DFT results

zinc-blende gallium monoarsenide, gallium vacancy next to a tellurium dopant on an arsenic site, charge -1, spin 1/2, about Cs symmetry, nucleus: As with 4 Ga at 2.45 to 2.48 Å, 4.06 Å from the atom with the most spin, mean of 2 alike; DD-PBE0 on HSE06 geometries (remark: sensitive to the k-mesh); ⁷⁵As nuclear quadrupole coupling constant: 10.9 MHz; net unpaired spin inside the atomic Voronoi polyhedron: 0.045 electrons